First-principles data

| compound | symmetry | system | method | remark | electron effective mass m* [m_0] |
|---|---|---|---|---|---|
| Cs2SnCl3I3 | Fmm2 | - | PBE | - | 0.43 |
| PbMg₂IBr₅ | Pm | - | PBE+D3(BJ) | doubtful | 1.32 |
| kesterite Ag₂ZnSiSe₄ | - | - | optB88-vdW | - | 0.09 |
| Y2TaNbO8 | C2 | - | r2SCAN+D3(BJ)-ATM | - | 3.15 |
| indium aluminum gallium oxide (In₂AlGaO₆) | R3 | - | PBEsol | - | 0.23 |
| MoSTe | Cm | atomically thin sheet, 1 layer | rVV10 | doubtful | 0.91 |
| Sn₃GeSi₈ | P1 | - | PBE | - | 0.27 |
| GeTiN₂O | P2₁ | - | mBJ | doubtful | 3.32 |